{"formula": "monoclinic Pt4GeSi3", "sg": "Pm, No. 6", "case": "(100) plane strained biaxially by -1.2%", "xc": "SevenNet-l3i5 (machine-learned potential)", "energy relative to the unstrained cell [meV/atom]": 2.056, "mean in-plane stress, positive in tension [GPa]": -1.706}
{"formula": "monoclinic V2TiHfO8", "sg": "P2, No. 3", "case": "(001) plane strained biaxially by +1.6%", "xc": "PBE", "remark": "doubtful", "energy relative to the unstrained cell [meV/atom]": 4.390}
{"formula": "CuAu-type GaInAs2", "case": "+1.5% equibiaxial strain in (001), other strain components zero", "xc": "SevenNet-l3i5 (machine-learned potential)", "energy relative to the unstrained cell [meV/atom]": 4.240, "mean in-plane stress, positive in tension [GPa]": 1.640}
{"formula": "monoclinic Ti5NbO12", "sg": "C2/m, No. 12", "case": "(001) plane strained biaxially by -1.6%", "xc": "PBEsol", "energy relative to the unstrained cell [meV/atom]": 7.373, "mean in-plane stress, positive in tension [GPa]": -6.811}
{"formula": "monoclinic MoVNbO8", "sg": "Cm, No. 8", "case": "uniaxial ε_[001] = +2%, ε_⊥ = 0", "xc": "PET-OMat-S (machine-learned potential)", "energy relative to the unstrained cell [meV/atom]": 1.291, "uniaxial stress, positive in tension [GPa]": 1.364}
{"formula": "hexagonal TaTiSi2", "sg": "P-6m2, No. 187", "case": "sheared by +1.12% between the [11-20] and [0001] axes", "xc": "PET-OMAD-S (machine-learned potential)", "energy relative to the unstrained cell [meV/atom]": 0.896, "shear stress [GPa]": 1.687}
{"formula": "monoclinic SnCdCu2O4", "sg": "C2/m, No. 12", "case": "(100) plane strained biaxially by -2.4%", "xc": "SevenNet-0+D3(BJ) (machine-learned potential)", "energy relative to the unstrained cell [meV/atom]": 7.900, "mean in-plane stress, positive in tension [GPa]": -3.828}
{"formula": "rhombohedral BiSb7Te12", "sg": "R3m, No. 160", "case": "+2% equibiaxial strain in (0001), other strain components zero", "xc": "PBE+D3(BJ)", "energy relative to the unstrained cell [meV/atom]": 7.582, "mean in-plane stress, positive in tension [GPa]": 1.843}
{"formula": "trigonal Zr2HfS6", "sg": "P-3m1, No. 164", "case": "(0001) plane strained biaxially by -3%", "xc": "PBEsol", "energy relative to the unstrained cell [meV/atom]": 21.61, "mean in-plane stress, positive in tension [GPa]": -4.323}
{"formula": "CdZn3Se4", "sg": "P-43m", "case": "+1.6% biaxial strain in the (001) plane", "xc": "MACE-MPA-0 (machine-learned potential)", "energy relative to the unstrained cell [meV/atom]": 2.123, "mean in-plane stress, positive in tension [GPa]": 0.836}
{"formula": "ZnTiO3", "sg": "Pna21", "case": "+3% biaxial strain in the (001) plane, other dimensions held", "xc": "rigid-ion Morse (force field)", "remark": "doubtful", "energy relative to the unstrained cell [meV/atom]": 16.34, "mean in-plane stress, positive in tension [GPa]": 7.419}
{"formula": "RbSn2P3O12", "sg": "R-3", "case": "+1.6% uniaxial strain along [0001], other dimensions held", "xc": "r²SCAN", "energy relative to the unstrained cell [meV/atom]": 1.366, "uniaxial stress, positive in tension [GPa]": 2.622}
{"formula": "HfZrO4", "sg": "P-4m2", "case": "+3% biaxial strain in the (100) plane", "xc": "MACE-MPA-0 (machine-learned potential)", "energy relative to the unstrained cell [meV/atom]": 13.09, "mean in-plane stress, positive in tension [GPa]": 5.516}
{"formula": "rutile TiO2", "sg": "P42/mnm", "case": "+3% biaxial strain in the (100) plane, other dimensions held", "xc": "optB86b-vdW", "energy relative to the unstrained cell [meV/atom]": 28.90, "mean in-plane stress, positive in tension [GPa]": 14.32}
{"formula": "monoclinic InScY6N8", "sg": "C2/m, No. 12", "case": "sheared by +5.4% between the [001] and [010] axes", "xc": "SevenNet-l3i5+D3(BJ) (machine-learned potential)", "energy relative to the unstrained cell [meV/atom]": 12.70, "shear stress [GPa]": 5.435}
{"formula": "tetragonal WSiC2", "sg": "I-42d, No. 122", "case": "(001) plane strained biaxially by -2%", "xc": "MACE-MPA-0 (machine-learned potential)", "energy relative to the unstrained cell [meV/atom]": 6.539, "mean in-plane stress, positive in tension [GPa]": -4.458}
{"formula": "tetragonal Ga3N2As", "sg": "I-4m2, No. 119", "case": "(100) plane strained biaxially by -1.5%", "xc": "PET-OMAD-S (machine-learned potential)", "energy relative to the unstrained cell [meV/atom]": 3.317, "mean in-plane stress, positive in tension [GPa]": -2.435}
{"formula": "MgZnO2", "sg": "R3m", "case": "+2.4% biaxial strain in the (0001) plane, other dimensions held", "xc": "PET-OMAD-S (machine-learned potential)", "energy relative to the unstrained cell [meV/atom]": 12.56, "mean in-plane stress, positive in tension [GPa]": 6.726}
{"formula": "orthorhombic Sn2Au3Co3", "sg": "Amm2, No. 38", "case": "-2% uniaxial strain parallel to [100]", "xc": "MACE-MPA-0 (machine-learned potential)", "energy relative to the unstrained cell [meV/atom]": 0.863, "uniaxial stress, positive in tension [GPa]": -0.893}
{"formula": "MoReS4", "sg": "Pm", "case": "+3% biaxial strain in the (001) plane, other dimensions held", "xc": "PBE+D3(BJ)", "energy relative to the unstrained cell [meV/atom]": 16.94, "mean in-plane stress, positive in tension [GPa]": 4.697}
{"formula": "SrTiO3", "sg": "Amm2", "case": "+1.5% uniaxial strain along [001]", "xc": "PBEsol", "energy relative to the unstrained cell [meV/atom]": 1.768, "uniaxial stress, positive in tension [GPa]": 3.118}
{"formula": "orthorhombic tridymite (SiO2)", "sg": "C222_1, No. 20", "case": "(001) plane strained biaxially by +0.75%", "xc": "MACE-MPA-0 (machine-learned potential)", "energy relative to the unstrained cell [meV/atom]": 0.353, "mean in-plane stress, positive in tension [GPa]": 0.464}
{"formula": "VCoNiSi3", "sg": "R3m", "case": "+3.6% uniaxial strain along [0001]", "xc": "PET-OMat-S (machine-learned potential)", "energy relative to the unstrained cell [meV/atom]": 9.462, "uniaxial stress, positive in tension [GPa]": 6.321}
{"formula": "orthorhombic Ti2SrBaO6", "sg": "Pmm2, No. 25", "case": "uniaxial ε_[100] = +2.25%, ε_⊥ = 0", "xc": "rigid-ion Morse (force field)", "remark": "doubtful", "energy relative to the unstrained cell [meV/atom]": 4.353, "uniaxial stress, positive in tension [GPa]": 4.795}
{"formula": "rhombohedral CdMgSiGeO6", "sg": "R3, No. 146", "case": "(0001) plane strained biaxially by +1.5%", "xc": "MACE-MPA-0 (machine-learned potential)", "energy relative to the unstrained cell [meV/atom]": 6.332, "mean in-plane stress, positive in tension [GPa]": 6.410}
{"formula": "hexagonal Mo3WS8", "sg": "P-6m2, No. 187", "case": "-1.5% uniaxial strain parallel to [11-20]", "xc": "PET-OMAD-S+D3(BJ) (machine-learned potential)", "energy relative to the unstrained cell [meV/atom]": 2.652, "uniaxial stress, positive in tension [GPa]": -3.527}
{"formula": "HfTiW2Mo2", "sg": "Imm2", "case": "+2% biaxial strain in the (001) plane, other dimensions held", "xc": "SevenNet-l3i5 (machine-learned potential)", "energy relative to the unstrained cell [meV/atom]": 19.48, "mean in-plane stress, positive in tension [GPa]": 8.349}
{"formula": "monoclinic Ge4SSe2Te", "sg": "Pm, No. 6", "case": "(001) plane strained biaxially by +1.5%", "xc": "rVV10", "energy relative to the unstrained cell [meV/atom]": 2.697, "mean in-plane stress, positive in tension [GPa]": 1.077}
{"formula": "trigonal Al3PAs2", "sg": "P3m1, No. 156", "case": "+1.5% equibiaxial strain in (0001), other strain components zero", "xc": "PBE+D3(BJ)", "energy relative to the unstrained cell [meV/atom]": 5.744, "mean in-plane stress, positive in tension [GPa]": 2.699}
{"formula": "orthorhombic Sn2Cu3Co3", "sg": "Pmm2, No. 25", "case": "+1.2% uniaxial strain parallel to [100]", "xc": "SevenNet-0 (machine-learned potential)", "energy relative to the unstrained cell [meV/atom]": 0.547, "uniaxial stress, positive in tension [GPa]": 1.069}
{"formula": "orthorhombic Ti2ZrBa3O9", "sg": "Amm2, No. 38", "case": "uniaxial ε_[100] = -3%, ε_⊥ = 0", "xc": "PET-MAD-S 1.6 (machine-learned potential)", "energy relative to the unstrained cell [meV/atom]": 11.97, "uniaxial stress, positive in tension [GPa]": -9.748}
{"formula": "rhombohedral Bi7Sb", "sg": "R3m, No. 160", "case": "-1% uniaxial strain parallel to [0001]", "xc": "PBE", "energy relative to the unstrained cell [meV/atom]": 0.277, "uniaxial stress, positive in tension [GPa]": -0.241}